crystal; space group; system; functional; mean density of states in a window of roughly ±0.2 eV centred on E_F [states/eV per atom]
BaCu2MgP2; P-3m1; (10-10)-plane biaxial strain: +3%; HSE06; 0.050